Calculated properties

PBEsol gives the band of the S-H stretch of weakly hydrogen-bonded SH2 bonded to Zn (the lower in wavenumber of 2 such; one mode per cell) at the reacting site before the step S-H* + MoO2Cl2 → S-MoO2Cl* + HCl on (110) face of zinc-blende ZnS covered with one H2S per outermost zinc atom, with one in three molecules dissociated into SH and H (1.2 nm² surface cell) a mean length of the bonds involved in the stretch of 1.393 Å.

TASK predicts that an N vacancy near the interface of SiO2 on Si3N4 (model 2) (distance to interface 2 = 4.9 Å, in a-Si3N4, Si coordination number 3) (remark: one site in one model; a metastable level in HSE06; the glass itself may hold the carrier; the carrier is trapped on other atoms nearby; its rebonding leaves an atom further out short of a bond; the same calculation in HSE06 missed its lab check) has a (+2/+1) charge transition level above the a-Si3N4 VBM of 0.50 eV.

harmonic transition-state theory on rev-vdW-DF2 predicts that the dissociation of adsorbed CH3CH2I into adsorbed C2H5 and I on I-precovered Mo(110) (5.3 I atoms per nm²) (supercell area of 1.12 nm²) (remark: this method missed its lab check on clean surfaces' barriers; any barrier to entering the layer is left out) has a log10 γ (reaction probability per gas-phase collision with the surface, no blocking by the layer, 300 °C) of -2.1.

RPBE//rev-vdW-DF2 predicts that dissociation of adsorbed AlHI into AlI* and H* on Al-terminated NiAl(100) has an energy barrier for the surface reaction from the adsorbed initial state of 0.34 eV.